Computed values

Within rev-vdW-DF2, an ordered monolayer of the carboxylic acid C9H18O2 (R-COOH → RCOO* + ½ H2, R = octyl) on bare β-Mo2N-type tetragonal W2N(001) (3.64 molecules per nm², 2 per cell) (remark: this kind of calculation missed its lab check; such tilts were far too large) is found to have an average tail tilt angle from the surface normal of 47 deg.
Within r2SCAN meta-GGA, P in place of Mo at the MoSi2(110) (tetragonal) / TaN(0001) (WC-type, N-terminated) coincidence interface (substituting for Mo on the interface plane, one solute atom per 0.71 nm², matched at 4:9 surface cells, rotated by 0.1°, TaN strained by 2.8% and 2.5%) (remark: not checked against measurements; an idealized interface, with no sites tried inside the TaN; the solute relaxes over 1 Å off that site) is found to have a solute segregation energy, referenced to a substitutional site in bulk MoSi2 (negative values favour segregation) of -5.42 eV.